r2SCAN molecular dynamics run on fluorinated bixbyite In2O3(111), with 10.1 F per nm², recoil ejection of O from the surface, PKA: O with 4 O–In bonds to the surface, depth from topmost atom: 2.36 Å, E_PKA = 8.522 eV, direction: outward normal, cell: 1.78 nm², temperature: 0 K, one trajectory finished: attractive force drawing O back to the surface after 5.37 fs = 1.68 eV/Å, attractive force drawing O back to the surface after 11.05 fs = 3.37 eV/Å, attractive force drawing O back to the surface after 16.34 fs = 4.55 eV/Å, attractive force drawing O back to the surface after 24.33 fs = 3.71 eV/Å, attractive force drawing O back to the surface after 35.29 fs = 1.45 eV/Å, attractive force drawing O back to the surface after 49.17 fs = 0.91 eV/Å
r2SCAN molecular dynamics run on (110) surface of aluminum, initially bare, with 17.8 oxygen atoms added per square nanometer, recoil ejection of O from the surface, T = 0 K, cell area A = 0.90 nm², E_recoil = 10.77 eV, outward and ⊥ surface, outermost O bound to 2 substrate Al atoms, single trajectory finished: attractive force drawing O back to the surface after 4.84 fs = 5.56 eV/Å, attractive force drawing O back to the surface after 10.46 fs = 6.58 eV/Å, attractive force drawing O back to the surface after 16.51 fs = 5.40 eV/Å, attractive force drawing O back to the surface after 26.49 fs = 1.71 eV/Å, attractive force drawing O back to the surface after 39.3 fs = 0.85 eV/Å, attractive force drawing O back to the surface after 55.28 fs = 0.44 eV/Å